Simulation summary

| Formula | System | Method | Remark | ¹⁷O C_Q [MHz] | EFG asymmetry parameter η |
|---|---|---|---|---|---|
| InGaZnO<sub>4</sub> quenched into the amorphous state at 3 K ps⁻¹ | O atom (bonded to 2 In and 1 Zn; 3.05 Å from the defect) at an O vacancy (charge 0; the missing O was bonded to 2 In and 1 Ga; nearest metals Ga at 1.5 Å, In at 1.8 Å, In at 2.4 Å, Zn at 3.2 Å and Zn at 3.2 Å) | r2SCAN meta-GGA | such values missed their lab check; a learned potential made the glass | 5.73 | 0.64 |